Simulation summary

Q: What does r2SCAN meta-GGA give for rhombohedral ZnNiBa2 (space group R3m, #160)?
A: The formation energy is -0.10 eV/atom.

Q: What does rSCAN give for rhombohedral SnGeO3 (space group R3m, #160)?
A: The density of states within about 0.4 eV of the Fermi level is 0.188 states/eV per atom.

Task: estimate the HSEsol+SOC result for tetragonal ZnHf2Mg (space group P4mm, #99).
Answer: volume 19.8 Å³/atom

Task: estimate the SG4 result for tetragonal GaHfSc2 (space group P4/mmm, #123) (remark: without LO-TO splitting).
Answer: highest zone-center phonon 209 cm-1

Task: estimate the r2SCAN meta-GGA result for HfZrO4 (space group Pc).
Answer: theoretical smallest direct gap 4.719 eV

Task: estimate the r2SCAN meta-GGA result for AgBiS (space group Pnma) (remark: doubtful: the gap is so narrow that the bands may be crossed or inverted).
Answer: theoretical smallest direct gap 0.119 eV

Task: estimate the HSE06 hybrid DFT result for tetragonal FeLaGe3 (space group I4mm, #107) (-2.25% biaxial strain in the (001) plane, other dimensions held) (remark: without LO-TO splitting).
Answer: highest zone-center phonon 334 cm-1

Task: estimate the HSE06 hybrid DFT result for rhombohedral Ga4InPAs4 (space group R3m, #160) (+0.75% biaxial strain in the (0001) plane).
Answer: theoretical smallest direct gap 0.868 eV, energy relative to the unstrained cell 1.304 meV/atom and mean in-plane stress, positive in tension 1.170 GPa

Q: What does r2SCAN+D3(BJ)-ATM give for monoclinic GaBiO3 (space group Cm, #8) (at 12 GPa) (remark: without LO-TO splitting)?
A: The highest zone-center phonon is 713 cm-1.

Q: What does GGA-PBEsol give for orthorhombic Pt5Mg (space group Cmmm, #65)?
A: The lowest optical phonon at the zone centre (negative if imaginary) is 95.60 cm⁻¹.

Task: estimate the HSE12 result for rhombohedral RuFrCl6 (space group R-3, #148) (remark: not the ground state).
Answer: theoretical band gap 2.27 eV

Task: estimate the GGA-PBEsol result for monoclinic Li2SiSe3 (space group Cc, #9) (remark: doubtful).
Answer: electron effective mass 0.37 m_e